First-principles data

We ran ωB97M-V/C-PCM//B3LYP-D4 on Si-O bond breaking by H2O, with assistance from H3PO4, in the water-solvated SiF3-OSi(OH)F2 cluster model of SiO2 (associative pathway, 3 additional explicit waters, etchant concentration 1 mol/L) (remark: this method missed its lab check; the change with temperature is unreliable; a lower path may exist) and found that its base-10 logarithm of the per-bond Eyring rate in s⁻¹ at 80 °C and an etchant concentration of 1 mol L⁻¹ is 4.7 and its base-10 logarithm of the per-bond Eyring rate in s⁻¹ at 160 °C and an etchant concentration of 1 mol L⁻¹ is 4.2.